First-principles data

## PbSr$_3$O$_5$ (P$\bar{4}$3m, no. 215)
DFT-r2SCAN results
conduction-band effective mass: 0.38 mₑ

## Al$_4$GaP$_2$As$_3$ (R3m, no. 160)
rMGGAC results
conduction-band effective mass: 0.35 mₑ

## Ag3Hg2In3Se8 (P-4)
HISS results
conduction-band effective mass: 0.09 mₑ

## RuAg2SOF4 (Cm)
r²SCAN+rVV10 results
remark: doubtful
conduction-band effective mass: 1.27 mₑ

## Cd$_3$MgSTe$_3$ (P3m1, no. 156)
optB86b-vdW results
conduction-band effective mass: 0.10 mₑ

## Hg$_3$BeS$_4$ (P$\bar{4}$3m, no. 215)
MVS results
conduction-band effective mass: 0.18 mₑ

## AlBaLiF$_6$ (P312, no. 149)
DFT-PBEsol results
conduction-band effective mass: 0.57 mₑ

## V$_2$ZnMgO$_6$ (Amm2, no. 38)
TM results
remark: doubtful
conduction-band effective mass: 2.17 mₑ